First-principles data

- wurtzite Al0.75Sc0.25N co-doped with Zn on 2.08% of cation sites and O on 2.08% of anion sites, zero stress, one Al35Sc12ZnN47O special quasirandom structure (SQS): HSE06 (remark: not checked against measurements) lattice constant a 3.221 angstrom, lattice constant c 5.011 angstrom
- Ca and Ti co-doped wurtzite AlN (4.17% and 4.17% of cation sites, respectively), zero stress, one Al44Ca2Ti2N48 special quasirandom structure (SQS): HSE06 (remark: not checked against measurements) lattice constant a 3.142 angstrom, lattice constant c 4.994 angstrom
- rutile-type TiO2 with 2 substitutional Al on the Ti sublattice and 1 vacancy on the O sublattice per 8-formula-unit cell, epitaxial (100) film at a biaxial strain of +2%, most stable of the arrangements tested, P1 structure, in the ideal rutile frame: PBEsol (remark: not checked against measurements) a 4.446 angstrom, unit cell parameter b 4.640 angstrom, lattice parameter c 3.007 angstrom, volume per formula unit 30.99 Å3, maximum absolute deviation of the lattice angles α, β, γ from 90° 2.1 °
- rutile-type TiO2 with 2 substitutional Al on the Ti sublattice and 1 vacancy on the O sublattice per 8-formula-unit cell, most stable structure found, monoclinic Cm, (001) film epitaxially constrained to RuO2, axes referred to ideal rutile with a ≤ b: PBEsol (remark: not checked against measurements) a 4.467 angstrom, unit cell parameter b 4.467 angstrom, lattice parameter c 2.986 angstrom, volume per formula unit 29.77 Å3, maximum absolute deviation of the lattice angles α, β, γ from 90° 1.9 °